Simulation summary

ordered In₀.₅Ga₀.₅F₂ in Cmcm by HSE06, on the structure from r²SCAN, of the electrons alone, at long wavelengths => Δn (HSE06) 0.146, HSE06 refractive index 1.698
NaBiC₂O₆ in R-3 by HSE06, on the structure from r²SCAN, of the electrons alone, at long wavelengths => Δn (HSE06) 0.331, HSE06 refractive index 1.788
KCaLuCN₂F₄ in Pnma by HSE06, on the structure from r²SCAN, of the electrons alone, at long wavelengths => Δn (HSE06) 0.237, HSE06 refractive index 1.525
KPt₃C₇N₇ in C222₁ by HSE06, on the structure from r²SCAN, of the electrons alone, at long wavelengths => Δn (HSE06) 0.216, HSE06 refractive index 1.794
ordered LiI₀.₂₅Cl₀.₇₅ in Pm-3m by HSE06, on the structure from r²SCAN+rVV10, of the electrons alone, at long wavelengths => Δn (HSE06) 0.000, HSE06 refractive index 1.755
CsClO2 in Cmcm by HSE06, on the structure from r²SCAN, of the electrons alone, at long wavelengths => Δn (HSE06) 0.165, HSE06 refractive index 1.559
TlClO₂ in Cmcm by HSE06, on the structure from r²SCAN, of the electrons alone, at long wavelengths => Δn (HSE06) 0.187, HSE06 refractive index 1.882
SnCdTeO₆ in P312 by HSE06, on the structure from r²SCAN, of the electrons alone, at long wavelengths => Δn (HSE06) 0.146, HSE06 refractive index 1.910